First-principles data

Within DFT (r2SCAN), Zr3Ti4 [P63/m, hexagonal] is found to have a nearest neighbours (Ti–Ti) of 2.89 Å and a nearest neighbours (Zr–Ti) of 2.98 Å.
Ba2CuZn4Ga3 [P-4m2, tetragonal] was studied in DFT (r2SCAN), where its electrons per atom (filled shells, Ga 4s) equals 1.6, its band centre from the Fermi level (filled shells, Ga 4s) equals -6.02 eV, its electrons per atom (filled shells, Ga 4p) equals 3.3 and its band centre from the Fermi level (filled shells, Ga 4p) equals -2.06 eV.
Within DFT (r2SCAN), Na6OSe2 [P-3m1] is found to have a mean Bader charge (Na) of 0.82 e, a mean Bader charge (O) of -1.64 e and a mean Bader charge (Se) of -1.66 e.
Measurements on MgAl4O7 (spinel, Fd-3m) find a refractive index of 1.724 (at 589 nm, synthetic, alumina-rich). Within r²SCAN shifted to the HSE06 gap, MgAl4O7 [C2/c, monoclinic] is found to have a refractive index at long wavelengths of 1.60, an electronic permittivity of 2.57, a refractive index at 589 nm of 1.62, a birefringence at long wavelengths of 0.015, a birefringence at 589 nm of 0.016 and a Abbe number of 69.
Within r²SCAN+rVV10, C12H20CoN6O8S2 [C2/m, monoclinic] is found to have a hole mass (along a) of 13 m_e and a hole mass (along b) of 21 m_e.
Within DFT (r2SCAN), Na2AgPtO4 [P2/m, monoclinic] is found to have a mean Bader basin volume (Na) of 8.0 Å³, a mean Bader basin volume (Ag) of 17.0 Å³, a mean Bader basin volume (Pt) of 12.9 Å³ and a mean Bader basin volume (O) of 12.8 Å³.
Cu4GeS4 [P21/c, monoclinic] was studied in DFT (r2SCAN), where its electron mass (at 5° from [10−1]) equals 0.16 m_e, its electron mass (along b) equals 0.20 m_e and its electron mass (at 4° from [101]) equals 0.21 m_e.
Within DFT (r2SCAN), Ag5BiF8 [I-4] is found to have an elastic constant (C16) of -2.9 GPa.
Within r²SCAN+U, RbBa2Ni2F11 [I4/mmm, tetragonal] is found to have a hole mass (in the ab plane) of 11 m_e.
Within DFT (r2SCAN), AcAg2 [P6/mmm, hexagonal] is found to have a reflectance (450 nm) of 61 %, a reflectance (550 nm) of 74 %, a reflectance (633 nm) of 79 % and a reflectance (650 nm) of 80 %.
Sc4CoNi2 [R-3m, rhombohedral] was studied in DFT (r2SCAN), where its states at the Fermi level equals 0.50 per eV per atom.
Within DFT (r2SCAN), Mn4FeGa [C2/m, monoclinic] is found to have a shear modulus of 69.9 GPa, a Young's modulus of 170 GPa, a Poisson ratio of 0.21, a density of 7.17 g/cm³, a hydrostatic bulk modulus of 98.7 GPa and a universal anisotropy index of 1.9.
ScTi2Zn9 [R-3m] was studied in DFT (r2SCAN), where its site moments (Sc) equals 0.08 μB and its site moments (Ti) equals 1.05 μB.
Within DFT (r2SCAN), HfNbAu6 [C2/m, monoclinic] is found to have a resistivity times mean free path along worst axis of 15.6 ×10⁻¹⁶ Ω m².
Within r²SCAN+rVV10, strontium tetrachloroaluminate [P2/c, monoclinic] is found to have a hole mass (along b) of 2.0 m_e, a hole mass (along a) of 7.7 m_e and a hole mass (normal to the ab plane) of 15 m_e.
Rb4KBr5 [Immm, orthorhombic] was studied in r²SCAN+rVV10, where its distance to the next valence band equals 0.00 eV.
Within DFT (r2SCAN), LuRhIn5 [P4/mmm] is found to have a permittivity at 633 nm (ε1) of -1.7 and a permittivity at 633 nm (ε2) of 26.
Ca3AsBr2Cl [P4/mmm, tetragonal] was studied in DFT (r2SCAN), where its r2SCAN gap without the coupling equals 1.99 eV.
Sc6NiIr5 [Cmmm, orthorhombic] was studied in DFT (r2SCAN), where its sizes of spin moments (with spin-orbit coupling, Ni) equals 0.32 μB.
K2SnS6O21 [P-3, trigonal] was studied in DFT (r2SCAN), where its electrons per atom (filled shells, S 3p) equals 1.4, its band centre from the valence band top (filled shells, S 3p) equals -6.22 eV, its electrons per atom (filled shells, O 2p) equals 4.8 and its band centre from the valence band top (filled shells, O 2p) equals -2.77 eV.
Mn3Si3O10 [C2/c, monoclinic] was studied in r²SCAN+U, where its energy above hull equals 71 meV/atom and its density equals 3.61 g/cm³.
Cs2AgBi [Cmcm, orthorhombic] was studied in r²SCAN+rVV10, where its electrons per atom (filled shells, Bi 6p) equals 4.5 and its band centre from the valence band top (filled shells, Bi 6p) equals -0.80 eV.
Ba4AsSe2I [P2/m] was studied in r²SCAN with spin–orbit coupling, where its valence spin splitting equals 0.00 meV, its valence spin splitting coefficient α equals 0.00 eV Å, its conduction spin splitting equals 0.00 meV and its conduction spin splitting coefficient α equals 0.00 eV Å.
Within DFT (r2SCAN), Hf2PdPt [Amm2] is found to have a nearest neighbours (Hf–Pt) of 2.75 Å and a nearest neighbours (Hf–Pd) of 2.76 Å.